DFT results

r2SCAN shifted to the HSE06 gap gives Li5YS4 [Immm] an onset of direct absorption at 1 per μm of 3.50 eV, a calculated onset above band gap of 0.10 eV, an onset of direct absorption at 10 per μm of 4.29 eV, a direct absorption at 589 nm of 0.00 per μm and an efficiency of an ideal solar cell 0.5 μm thick by direct absorption of 1.2 %.

r2SCAN shifted to the HSE06 gap predicts that UP2O8Cl [C2/m] has an onset of direct absorption at 1 per μm of 3.36 eV, a calculated onset above band gap of 0.27 eV, an onset of direct absorption at 10 per μm of 3.62 eV, a direct absorption at 589 nm of 0.00 per μm and an efficiency of an ideal solar cell 0.5 μm thick by direct absorption of 1.9 %.

r2SCAN+rVV10 shifted to the HSE06 gap gives CrH16C8O2Br2 [P-1] an onset of direct absorption at 1 per μm of 3.49 eV, a calculated onset above band gap of 0.02 eV, an onset of direct absorption at 10 per μm of 6.28 eV, a direct absorption at 589 nm of 0.00 per μm and an efficiency of an ideal solar cell 0.5 μm thick by direct absorption of 0.8 %.

r2SCAN+U shifted to the HSE06 gap predicts that LiCr(CO3)(SO4) [P21] has an onset of direct absorption at 1 per μm of 4.95 eV, a calculated onset above band gap of 0.12 eV, an onset of direct absorption at 10 per μm of 5.75 eV, a direct absorption at 589 nm of 0.00 per μm and an efficiency of an ideal solar cell 0.5 μm thick by direct absorption of 0.0 %.